HISS gives the H interstitial near the amorphous HfO2/monolayer WS2 interface (site 0.4 Å deep in the WS2 monolayer from interface 1, bound to 1 O (charge +1) or to 1 Hf (charge -1)) (remark: one site in one model; shallow levels aren't counted) an energetically favored charge state across the whole bandgap of monolayer (ML) WS2 of 1 e.